[rev-vdW-DF2//r²SCAN+rVV10] zinc-blende ZnS(110) with one H2S per top-layer Zn, one third dissociated into SH and H, etch step *Zn + *SH + HF(g) + H2O(g) → *Zn-F + H2O(g) + H2S(g) (HF turning SH into H2S, with H2O as the proton's relay), lateral cell area of 1.22 nm² (remark: not checked against measurements; a lower path may exist; the reference surface relaxed to a lower form): E(TS) − E(adsorbed state) = 1.06 eV, energy of the TS referenced to the separated reactants = -0.03 eV
[PBEsol] a-Al2O3 terminated by OH at an areal density of 7.2 nm⁻², band of the bend of OH bonded to two Al (the 3rd highest in wavenumber of 4 such; one mode per cell) at the reacting site after the step O-H* + HfCl4 → O-HfCl3* + HCl, lateral cell size 1.1 nm² (remark: not checked against measurements; one small patch, and a learned potential made the glass; other bonds also changed, which the equation doesn't show; the product may have lower forms): surface-normal component of the infrared intensity per cell = 22 km/mol